According to r2SCAN+rVV10 with independent particles and HSE06's gap, where absorption reaches 1 per μm, tetragonal RbScSe4 in #125 (remark: by direct transitions alone, 1.38 eV above the indirect gap) has a threshold energy hν for an absorption coefficient of 1 per micron of 2.30 eV.